Q: What does r2SCAN+rVV10//rev-vdW-DF2 give for RhCp adsorbed on Rh(111) precovered with 7.9 CO per nm² (1.01 nm² cell) (remark: the same calculation in rev-vdW-DF2 missed its lab check on clean surfaces; the slab's lower magnetic state isn't used)?
A: The formation energy w.r.t. Rh(s) + CH4(g) + H2(g) is 5.24 eV and the shift in adsorption energy vs. the clean surface (positive if weaker) is -0.38 eV.

Q: What does transition-state theory on rev-vdW-DF2//r2SCAN+rVV10 (no better than guessing on published processes) give for the initial uptake of tricarbonyl(trimethylenemethane)ruthenium after the inhibitor benzenethiol (100 Pa; a full layer wherever it stays) on pristine TiN(100) compared to amorphous Si3N4 bearing NH2 (4.3 nm⁻²) and NH (4.3 nm⁻²) (precursor partial pressure 10 Pa) (remark: this method missed its lab check on sticking probabilities; first steps on ideal surfaces, not a film's selectivity; one patch of a glass that a learned potential made; the limits are for a further step that takes 1 s or no time; the slab has a lower form; this approach missed its lab check on selectivity; uptake on TiN(100) is rough)?
A: The lower bound on log10 of the TiN(100):Si3N4 uptake-rate ratio at 150 °C is -9.8, the lower bound on log10 of the TiN(100):Si3N4 uptake-rate ratio at 250 °C is -8.3, the lower bound on log10 of the TiN(100):Si3N4 uptake-rate ratio at 350 °C is -7.3, the upper limit of the common logarithm of the ratio of the uptake rate on the (100) surface of TiN to that on Si3N4 at 150 °C is -0.7, the upper limit of the common logarithm of the ratio of the uptake rate on the (100) surface of TiN to that on Si3N4 at 250 °C is 0.4 and the upper limit of the common logarithm of the ratio of the uptake rate on the (100) surface of TiN to that on Si3N4 at 350 °C is 0.0.